| crystal | system | method | remark | lowest resonant phonon-scattering frequency (sharp or broad, from the scattering phase shifts) [THz] |
|---|---|---|---|---|
| corundum-type gallium sesquioxide | substitutional As on the Ga site (As_Ga), neutral | r²SCAN + T-matrix | not checked against measurements | 2.9 |